Simulation summary

AgCu₂SbS₄ in I4̄2m, No. 121, Sr_Ag by r2SCAN with HSE06 band edges => (+/0) donor level above the valence band 0.70 eV, (+/0) donor level below the conduction band 0.01 eV
Te in R3̄, No. 148, Hᵢ by HSE06 => (+/−) transition level above the valence band 0.56 eV, (+/−) transition level below the conduction band 0.33 eV
Sr₆SnO₈ in Fm3̄m, No. 225, Snᵢ by HSE06 (remark: further charges may be stable) => (4+/3+) transition level above the valence band 1.55 eV, (4+/3+) transition level below the conduction band 2.42 eV, (3+/2+) triple donor level above the valence band 1.61 eV, (3+/2+) triple donor level below the conduction band 2.36 eV, (2+/0) transition level above the valence band 3.56 eV, (2+/0) transition level below the conduction band 0.41 eV
orthorhombic GeS, Sm replacing Ge by HSE06 (remark: further charges may be stable; 4f levels left out) => (+/0) donor level above the valence band 1.66 eV, (+/0) donor level below the conduction band 0.03 eV